La3Ta2N6 in I4/mmm, N 1s core level, reference: TiN, in space group 225
functional: DFT (r2SCAN)
binding energy from the Fermi level: 396.47 eV
binding energy shift: -0.70 eV
initial state part of the shift: -0.72 eV
screening part of the shift: 0.02 eV

cubic TiZr3N4 in Pm-3m, no. 221, Zr 3d core-level photoemission, reference: zirconium, in space group 194
functional: DFT (r2SCAN)
binding energy from the Fermi level: 179.58 eV
binding energy shift: 0.78 eV
initial state part of the shift: 0.60 eV
screening part of the shift: 0.18 eV

MnP-type ZrTe in Pnma, Zr 3d5/2 core level
functional: hybrid DFT (HSE06)
binding energy from the Fermi level: 178.55 eV

tetragonal Y3C4 in P4/mnc, no. 128, C 1s core-level photoemission, reference: graphite, in space group 194
functional: DFT (r2SCAN)
binding energy from the Fermi level: 282.48 eV
binding energy shift: -1.92 eV
initial state part of the shift: -0.87 eV
screening part of the shift: -1.04 eV